DFT results

Calculations on gaseous Mg(EtCp)F (name: (ethylcyclopentadienyl)fluoromagnesium) with ωB97X-D3(BJ) yield a zero-point energy of 3.903 eV. With PBEsol on HSE06 geometries, we obtain for C on O's site next to Si on Zr's site in monoclinic ZrO2 [P21/c] (charge +1, spin 1/2, on the O site with 4 Zr at a mean 2.21 Å, about C1 symmetry, nucleus: Si with 3 O at 1.64 to 1.67 Å and 1 C at 1.86 Å, part of the defect, 1.86 Å from the atom with the most spin) (remark: this charge is never the stable one) a net spin on the atom (in its Voronoi cell) of 0.029 electrons. With optB88-vdW//rev-vdW-DF2, we obtain for MoOCl3 adsorbed on Mo(110) precovered with 10.7 H per nm² (1.12 nm² cell) (remark: the same calculation in rev-vdW-DF2 missed its lab check on clean surfaces; it may split as it lands) an adsorption energy (negative if bound) of -4.24 eV. With r²SCAN, we obtain for interstitial N in Ti2AlC [P63/mmc] (most stable site, N next to 3 Al and 2 Ti) a shortest N-Al distance of 1.93 Å, a shortest N-Ti distance of 2.09 Å and a distance of N from the nearest ideal Al site of 1.76 Å. With rev-vdW-DF2, we obtain for the reaction Ni(EtCp)* → Ni(cyclo[C(CHCH3)CHCHCHCH])* + H* on Al-terminated NiAl(100) (remark: this method puts whole depositions too far uphill) a reaction energy (each species adsorbed separately) of -0.25 eV. Calculations on the etch step (*N)Si(OH)3 + H2O(g) + H2O(g) → *NH + H2O(g) + Si(OH)4(g) (H2O breaking the last Si-N back bond, with a second H2O as the proton's relay; once the site has reacted with 2 H2O; the site also has a dative bond to *NH2) on (10-10) face of beta-Si3N4 carrying 4.5 NH2 and 4.5 NH groups per square nanometer (computational cell spanning 1.32 nm² in the surface plane) with transition-state theory on HSE06-D3(BJ)//r2SCAN+rVV10 (remark: r2SCAN+rVV10 missed its lab check on barriers; a barrierless path may exist; a higher saddle may lie on the way; a lower path may exist) yield a log10 of the rate constant of crossing the barrier in s⁻¹ (from the adsorbed state, 25 °C) of -7.8, a log10 of the rate constant of crossing the barrier in s⁻¹ (from the adsorbed state, 250 °C) of 0.9 and a log10 of the rate constant of crossing the barrier in s⁻¹ (from the adsorbed state, 600 °C) of 5.4. With r2SCAN-D4//rev-vdW-DF2, we obtain for the sublimation Ga2(tBu)4(CH5N2)2(s) → Ga2(tBu)4(CH5N2)2(g) (CH5N2 has SMILES C[N-]N) (molecular crystal, space group P21/c, 2 formula units per primitive cell, hypothetical packing copied from the Al analogue, an ordered model of a disordered crystal) (remark: the same calculation in rev-vdW-DF2 missed its lab check on differences between like compounds) a static sublimation energy (no vibrations) of 118.0 kJ/mol, a sublimation enthalpy at 298 K of 115.6 kJ/mol and a D4 dispersion part of the static sublimation energy of 84.2 kJ/mol. With r2SCAN on r2SCAN+rVV10 geometries, we obtain for a C atom (in C8H18N2Ni; bonded to 2 N and C) of the adsorbed product of the step Si-H* + Ni(iPr-amd)2 → Si-Ni(iPr-amd)* + HiPr-amd (iPr-amd = N,N'-diisopropylacetamidinato) on Si(100)-(2×1):H with H–Si–Si–H dimers (surface coverage 0.85 nm⁻²) (remark: the product may have lower forms) a Bader charge of C (ground state) of 1.20 e. Calculations on the gas-phase ligand-exchange reaction ZrF4 + SiH2I2 → ZrF3I + SiH2FI with r2SCAN-D4//ωB97X-D3(BJ) (remark: not checked against measurements) yield a reaction enthalpy at 298 K of -16.8 kJ/mol. With HSE, we obtain for an O atom (bonded to 1 Si at 1.64 Å and 1 Hf at 1.96 Å with an angle of 127°; 2.0 Å into the amorphous SiO2 from the SiO2/HfO2 interface nearest the channel's upper face) in a stack of HfO2/SiO2 on s-Si0.5Ge0.5(001) (pseudomorphic to Si) (remark: one small model of the interface; the alloy is an ordered stand-in) an intrinsic-atomic-orbital (IAO) charge of O (ground state) of -0.84 e. With r2SCAN on PBEsol geometries, we obtain for randomly placed Ru atoms on Cu sites in CuAl2 [I4/mcm] (6.2 per 100 lattice sites, or 19% of the Cu sites) a rough share of the projected density of states at the Fermi level (on Cu) of 36 %, a rough share of the projected density of states at the Fermi level (on Al) of 37 % and a rough share of the projected density of states at the Fermi level (on Ru) of 28 %. Calculations on SiH2I2* on N(CH3)2-precovered Si-terminated t-WSi2(112) (4.0 N(CH3)2 per nm²) (1.24 nm² of surface per periodic cell) with optB88-vdW//rev-vdW-DF2 (remark: the same calculation in rev-vdW-DF2 missed its lab check on clean surfaces) yield an adsorption energy (negative if bound) of -0.52 eV and a change in adsorption energy from the clean surface (positive if weaker) of 0.18 eV. Calculations on the first transition state (TS1) along the pathway by which H3PO4 breaks the Hf–O bond of HfF3-OHf(OH)3 (a cluster representing HfO2) in water (3 further explicit waters, etchant at 1 mol/L, a path on which the metal first binds the new group; at this point: Hf-O forms) with B3LYP-D4/C-PCM yield a Hf-O distance (bond to the leaving group) of 1.956 Å, a magnitude of the imaginary frequency of 68 cm-1, a Hf-O distance (forming bond) of 3.209 Å and an angle between the forming bond and the bond to the leaving group of 71 degrees. Calculations on the reaction Si-N + HCl → Si-Cl + H-N of one molecule with one Si-N bond in amorphous Si2N2O (at one 1.76 Å bond picked as typical, with the attacked Si bonded to 1 O and 3 N, and the leaving N to 3 Si at angles of 134° and 139° to the bond) with r2SCAN+rVV10 (remark: not checked against measurements; a learned potential made the glass) yield an energy of the molecule beside the bond before it reacts (relative to the free gas and the empty glass) of 2.31 eV. Calculations on a N-on-O substitution in sapphire (Al2O3) (N↑ − N↓ equivalent to 1 μB at q = 0 and 0 μB at q = -1) with HISS (remark: such values missed their lab check) yield a relaxation energy (charge 0, from the geometry of charge -1) of 1.60 eV, a Huang Rhys factor (charge 0, from the geometry of charge -1) of 22, an effective phonon energy (charge 0, along the 0/-1 configuration coordinate) of 66 meV, a relaxation energy (charge -1, from the geometry of charge 0) of 1.62 eV, a Huang Rhys factor (charge -1, from the geometry of charge 0) of 21 and an effective phonon energy (charge -1, along the 0/-1 configuration coordinate) of 69 meV. Calculations on a Ga atom (with a share of the trapped electrons; neighbours O at 1.86, 1.87 and 1.88 Å; nearest metal Zn at 2.58 Å; 1.71 Å from the defect) at an O vacancy with one H 2.9 Å away (charge -1; as H on metal; the missing O was bonded to 1 Ga and 3 Zn; the metals nearest to the vacant site are Zn at 1.7 Å, Ga at 1.7 Å, Zn at 1.7 Å, Zn at 2.6 Å and Zn at 2.9 Å) in a-In–Ga–Zn–O with cation ratio In:Ga:Zn = 1:3:6 with LAK on r2SCAN geometries (remark: such values missed their lab check; a learned potential made the glass; metals trap two of the electrons, and in HSE06 such forms are almost never as stable as charge +1) yield a quadrupole coupling C_Q of ⁷¹Ga of -9.0 MHz and a field-gradient asymmetry η of 0.45.